Computed values

| compound | case | theory | Cu Hirshfeld charge [e] | Hirshfeld partial charge on the acetylacetonate (acac) group [e] | Hirshfeld charge of the N(CH3)3 ligand [e] | Hirshfeld atomic spin population of copper | Hirshfeld spin population of the pentane-2,4-dionato ligand | Hirshfeld spin population on the trimethylamine ligand |
|---|---|---|---|---|---|---|---|---|
| gaseous Cu(acac)(NMe3)⁺ | doublet, cation of: (acetylacetonato)(trimethylamine)copper | ωB97X-D3(BJ) | 0.70 | -0.06 | 0.36 | 0.66 | 0.28 | 0.06 |